First-principles data

Experiment gives Mn3Si (Fm-3m) a formation enthalpy of -25.6 kcal/mol (298 K). Calculations on Mn3Si [I4/mmm] with r2SCAN yield a ΔHf of -0.28 eV atom⁻¹. Measurements on CoF2 (P42/mnm) find a formation enthalpy of -692 kJ/mol (single crystal, 298 K). With r2SCAN+U+rVV10, we obtain for cobalt difluoride [P-31m] a ΔHf of -2.31 eV atom⁻¹. With r2SCAN, we obtain for YNi2C2 [P4/nmm] a ΔHf of -0.14 eV atom⁻¹. With r2SCAN+U, we obtain for Cr4Ti5Si3O20 [P1] a ΔHf of -2.90 eV atom⁻¹. When FeTe2 (Pnnm) is measured, the formation enthalpy is -17.2 kcal/mol, or -0.249 eV/atom (298 K). With rev-vdW-DF2, we obtain for FeTe2 [P-3m1] a ΔHf of -0.08 eV atom⁻¹. Calculations on vanadium(III) oxyfluoride [P1] with HSE06 yield a ΔHf of -2.99 eV atom⁻¹. With r2SCANh, we obtain for NaHfS2 [R-3m] a ΔHf of -1.69 eV atom⁻¹. Calculations on Cu2As [P4/nmm] (no spin) with r2SCAN+rVV10 yield a ΔHf of 0.00 eV atom⁻¹. With r2SCAN, we obtain for cubic NaWO3 a ΔHf of -2.29 eV atom⁻¹. In experiments on Zn2SiO4 (willemite, R-3), the formation enthalpy is -1636.5 kJ/mol (298 K). Calculations on zinc orthosilicate-I (no spin) with r2SCAN+U yield a ΔHf of -2.35 eV atom⁻¹. Calculations on LiCrN2 [I-42d] with r2SCAN yield a ΔHf of -0.58 eV atom⁻¹. Calculations on VBSeS3 [P-1] with r2SCAN+rVV10 yield a ΔHf of -0.59 eV atom⁻¹.